PBE+D3(BJ) gives a 2D slab of BiSbSeTe2 (bilayer, parallel stacking, Te over Se) (remark: doubtful) a CBM depth below vacuum of 4.5 eV.